Simulation summary

Mg3MnN3 [Cmcm], carbon atom occupying a nitrogen lattice site (6-fold site), site fraction 1/12 / r2SCAN+rVV10 / energy of substitution 2.91 eV
Hf2TiS5Se [Cm] / rVV10 / ΔEf -1.54 eV/atom
ordered Ga0.5Al0.5Sb [Pmn2_1], (100)-oriented surface, 8.7 Å thick / rev-vdW-DF2 / E_vac − E_CBM 4.05 eV
MnFeCo5 [P2/m] / HSE06 (remark: doubtful: it includes the strain energy of another functional's geometry) / ΔEf 0.14 eV/atom
WMo4S4Se6, arsenic atom occupying a sulfur lattice site (site 4 of 4) in a sheet, x_As = 25% / HISS (remark: doubtful: the run may have ended in a false, metastable or unconverged electronic or spin state) / computed largest eigenvalue gap in the neighborhood of the Fermi level 1.062 eV / net magnetic moment of the simulation cell (spin only) 0.500 μB / largest local spin magnetic moment μ_spin 0.130 μB
Ba2Al3GaO8 [P3] / r2SCAN (remark: doubtful) / orientationally averaged effective hole mass (harmonic average) 2.509 m0
Rh14CuAl [P4/mmm], neutral aluminum-on-rhodium antisite (site 4 of 5), 32-atom supercell, referenced to the pure elements / r2SCAN+SOC (remark: doubtful: it includes the strain energy of another functional's geometry) / defect formation energy -2.17 eV
CsRbK4O2Cl2 [P4/m] / PBEsol / ΔEf -1.41 eV/atom